r2SCAN meta-GGA predicts that N at the Σ3 (111)[1-10] symmetric tilt grain boundary in bcc W (one solute atom per 0.70 nm²) (remark: this method missed its lab check) has a segregation energy at the most stable site, relative to an interstitial site in bulk W (negative = favorable segregation) of -3.28 eV.